Computed values

Na2YSbO4 (space group #10); WC; heat of formation -2.23 eV per atom
Zn2VO4 (space group C2/m); DFT-PBEsol; V/N 11.2 Å^3/atom
AgGaGeSe4 (space group I-4); hybrid DFT (HSE06); calculated band gap 2.20 eV; vs experiment: AgGaGeSe4 (tetragonal): band gap 2.27 eV
HfPdPb (space group #216); OFR2; V/N 21.5 Å^3/atom